Task: estimate the r²SCAN result for Ti16N21 [C2/m].
Answer: magnetization M 0.00 μB/atom

Q: What does HSE06 give for Cu3MgCdIn3Si4S16 [P-4]?
A: The theoretical E_g^SOC is 2.72 eV.

Task: estimate the r²SCAN+rVV10 result for TeO2 [I4_1/a] (remark: with most of the surface rearranged).
Answer: area-averaged γ of the equilibrium crystal shape (ECS) 0.40 J/m², relative area of the most exposed facet family in the Wulff construction 81 %, flatness of the Wulff polyhedron 1, elongation of the Wulff polyhedron 1.19, Wulff shape sphericity Ψ 0.89 and 5 nm particle formation energy -1.029 eV atom⁻¹

Task: estimate the HSEsol result for AgAl31Sn16Te16 [P2].
Answer: theoretical band gap E_g 0.79 eV